Computed values

[rev-vdW-DF2] MoTaS3Se (P3m1, no. 156), Cl replacing S (site 1 of 3), substitution level 1/12: density of states within about 0.4 eV of the Fermi level = 0.255 states/eV per atom
[PBEsol] rock salt zirconium nitride: density of states within about 0.4 eV of the Fermi level = 0.323 states/eV per atom
[PBE] SiMoN2 (P3m1, no. 156), neutral missing Mo atom, simulation box of 36 atoms: density of states within about 0.4 eV of the Fermi level = 0.232 states/eV per atom
[LAK] SnGeSi (Pmm2): density of states within about 0.4 eV of the Fermi level = 0.050 states/eV per atom
[LAK] WTaSi4 (P-1, no. 2): density of states within about 0.4 eV of the Fermi level = 0.215 states/eV per atom
[PBEsol] SrZrAs2 (R-3m), neutral Sr vacancy, 28-atom cell: density of states within about 0.4 eV of the Fermi level = 0.287 states/eV per atom
[PBE] NiRu (R-3m, no. 166), neutral missing Ni atom, simulation box of 32 atoms: density of states within about 0.4 eV of the Fermi level = 1.387 states/eV per atom
[r2SCAN] Ag3Zn3Ge2 (Pmm2), neutral Ag vacancy (site 1 of 2), 32-atom cell (remark: doubtful): density of states within about 0.4 eV of the Fermi level = 0.275 states/eV per atom
[PBE+D3(BJ)] PtSSe (P3m1, no. 156), Bi replacing Se (site 2 of 5), 6.67% Bi-doped: density of states within about 0.4 eV of the Fermi level = 0.244 states/eV per atom
[WC] Al2Ta3TiC2 (P3m1, no. 156): density of states within about 0.4 eV of the Fermi level = 0.333 states/eV per atom
[PBE+D3(BJ)] TaNbS2Se2 (P3m1, no. 156), Cl replacing S (next to 3 Ta), substitution level 1/8: density of states within about 0.4 eV of the Fermi level = 0.569 states/eV per atom
[revPBE+D3(BJ)] CuSrSb (P63/mmc, no. 194), Se replacing Sb, substitution level 1/8 (remark: doubtful): density of states within about 0.4 eV of the Fermi level = 0.248 states/eV per atom